First-principles data

- (11-20)-oriented B2AsSb surface [No. 160], film thickness 3.5 Å: HSE06 hybrid DFT VBM depth below vacuum 5.67 eV
- (11-20)-oriented Ga5As2Sb3 surface [No. 160], film thickness 4.2 Å: DFT (PBE) VBM depth below vacuum 4.84 eV
- Zn5S4Te [No. 119]: Stillinger-Weber (force field) average volume per atom 21.7 Å³ per atom
- YScAl2O6 [No. 44]: DFT (PBEsol) harmonic mean of the directional hole effective masses 1.133 m₀
- In3P2As [Pm]: DFT (PBEsol) calculated energy band gap 0.19 eV
- GaTe, germanium dopant on a gallium site (Ge_{Ga}) in a sheet, on 1 of 18 sublattice sites: DFT (PBEsol) unit cell dimension a 4.059 angstrom, thickness excluding van der Waals radii 5.040 angstrom, average of the 4 shortest interatomic distances from the doping site 2.673 angstrom, areal strain based on area per atom 0.263 %
- TiO [P-62m], (10-11) surface, 9.5 Å film: DFT-LDA WF 3.65 eV; vs measured: TiO (phase not stated): work function 4.7 eV (photoemission spectroscopy)
- PdAu [P2/m], (001) surface, 11.5 Å film: DFT (PBE) WF 5.33 eV